Calculations on the orthorhombic Au₂O₃(010)/orthorhombic InGaN₂(100) [wurtzite (11-20)] heterojunction with r2SCAN+rVV10 with HSE06 band edges yield a valence band offset ΔE_v (positive if lower in InGaN₂) of -0.260 eV and a conduction band offset ΔE_c (positive if lower in InGaN₂) of 0.646 eV.
With r2SCAN+rVV10 with HSE06 band edges, we obtain for the cubic SrTiO₃(100)/rhombohedral NaTmS₂(10-14) heterojunction (remark: 4f levels left out) a valence band offset ΔE_v (positive if lower in NaTmS₂) of -1.94 eV and a conduction band offset ΔE_c (positive if lower in NaTmS₂) of -1.77 eV.